KNaMg₂Bi₂ in P4mm; r2SCAN; lattice constant a: 4.811 Å; lattice constant c: 8.175 Å
YInV2O8 in I-4m2; HSE06; lattice constant a: 6.975 Å; lattice constant c: 6.265 Å; density: 4.725 g/cm³; mean distance to the nearest neighbour: 1.785 Å; shortest distance between two atoms: 1.691 Å
YNiZn4 in P-6m2, Ga substituting for Zn (8-fold site), 8.33% Ga; r2SCAN; lattice constant a: 5.142 Å; lattice constant c: 4.140 Å; mean distance from the doped site to its 8 nearest neighbours: 2.574 Å; change in volume per atom: 0.210 %
ScCuAlIn in Pmmm; r2SCAN; lattice constant a: 4.154 Å; lattice constant b: 4.181 Å; lattice constant c: 4.099 Å; density: 5.838 g/cm³; mean distance to the nearest neighbour: 2.918 Å; mean distance from In to its 12 nearest neighbours: 2.931 Å
Sc4Hf3TaN8 in R-3m; r2SCAN; lattice constant a: 6.336 Å; lattice constant c: 15.59 Å
AgNCO in P2₁/m, calcium-for-silver substitution, 1 in 8; rVV10; lattice constant a: 3.360 Å; lattice constant b: 6.373 Å; lattice constant c: 5.877 Å; mean distance from the doped site to its 2 nearest neighbours: 2.338 Å; change in volume per atom: 1.869 %
Lu₅Ge₃O in P6₃/mcm; r2SCAN; lattice constant a: 8.196 Å; lattice constant c: 6.067 Å
Ti2Pd9Al in P4/mmm; r2SCAN; lattice constant a: 3.889 Å; lattice constant c: 11.64 Å